{"formula": "orthorhombic Ir1 Ru1", "sg": "Pmmn", "xc": "r²SCAN", "formation energy [eV per atom]": 0.0}
{"formula": "monoclinic Cd1 H1 K2 Sb1", "sg": "P2₁/m", "xc": "r²SCAN+rVV10", "formation energy [eV per atom]": -0.4}
{"formula": "monoclinic Ag3 Al2 Ca2", "sg": "C2/m", "xc": "r²SCAN", "colour CIELAB (L*)": 81, "colour CIELAB (a*)": 4, "colour CIELAB (b*)": 2, "colour CIELAB (C*)": 4}
{"formula": "triclinic Ag2 Rb2 S1 Se3 Zr1", "sg": "P1", "xc": "r²SCAN+rVV10", "hole mass (at 7° from [110]) [m_e]": 0.73, "hole mass (at 7° from [1−10]) [m_e]": 0.88, "hole mass (normal to the ab plane) [m_e]": 1.7}
{"formula": "hexagonal Cu1 In2 Zr6", "sg": "P6̄2m", "xc": "r²SCAN", "bulk modulus [GPa]": 106}
{"formula": "monoclinic Co1 Ti1 Zr1", "sg": "P2₁/m", "xc": "r²SCAN", "mean interband ε2 from 800 to 2500 nm": 48}
{"formula": "orthorhombic Cu1 Pd2 Sr3", "sg": "Pnma", "xc": "r²SCAN", "volume [Å³ per atom]": 28}
{"formula": "monoclinic C₁₀H₁₁BrO", "sg": "P2₁", "xc": "r²SCAN+rVV10", "mean Bader charge (C) [e]": 0.03, "mean Bader charge (H) [e]": 0.10, "mean Bader charge (O) [e]": -1.20, "mean Bader charge (Br) [e]": -0.19}